First-principles data

With HSE, we obtain for the neutral V_Ni defect in Sn2NiCa2 (space group C2/m, no. 12) (30-atom cell, from the pure elements) (remark: doubtful: it includes the strain energy of another functional's geometry) an E_f of 1.08 eV.
With HSE, we obtain for CdZnMg2Te4 (space group I-4, no. 82) an electron effective mass m* of 0.15 m_e.